r2SCAN+rVV10 gives Td-WSe₂ (nonmagnetic calculation) a mass density of 8.87 g/cm^3, an atomization energy per atom of 5.12 eV per atom and a DOS at E_F of 0.08 per eV per atom. In the lab, WSe2 (2H, P63/mmc) shows a density of 9.35 g/cm³. In the lab, WSe2 (P63/mmc) shows a cohesive energy of 5.13 eV per atom (heats of formation).

DFT (r2SCAN) gives La₂Fe₂GeSi₃ (Amm2, no. 38) a mass density of 5.93 g/cm^3, an atomization energy per atom of 4.94 eV per atom and a DOS at E_F of 0.367 per eV per atom.

DFT (r2SCAN) predicts that intermetallic Mn₂Fe₅ (P1̄, no. 2) has a mass density of 7.46 g/cm^3, a decomposition energy (negative if stable) of 112 meV atom⁻¹, an atomization energy per atom of 4.14 eV per atom and a DOS at E_F of 0.72 per eV per atom.

DFT (r2SCAN) gives RbSc(CO₃)₂ (C2/c, no. 15) a mass density of 3.12 g/cm^3, a decomposition energy (negative if stable) of 11 meV atom⁻¹ and an atomization energy per atom of 5.94 eV per atom.

r2SCAN+rVV10 gives the lanthanum yttrium hafnium oxide LaYHfO₅ (Pbca, no. 61) (nonmagnetic calculation) a mass density of 7.08 g/cm^3 and an atomization energy per atom of 7.55 eV per atom.

DFT (r2SCAN) predicts that ordered Sc₀.₈Al₀.₂N (I4/m, no. 87) has a mass density of 4.25 g/cm^3, a decomposition energy (negative if stable) of 124 meV atom⁻¹ and an atomization energy per atom of 6.31 eV per atom.

r2SCAN+U gives the copper vanadium oxide Cu₃VO₃ (P3̄, no. 147) a mass density of 6.20 g/cm^3, a decomposition energy (negative if stable) of 111 meV atom⁻¹ and a DOS at E_F of 0.18 per eV per atom.

r2SCAN+rVV10 gives ordered Sn₀.₅Si₀.₅P (P2₁2₁2₁, no. 19) a mass density of 4.13 g/cm^3, a decomposition energy (negative if stable) of 126 meV atom⁻¹, an atomization energy per atom of 3.85 eV per atom and a DOS at E_F of 0.08 per eV per atom.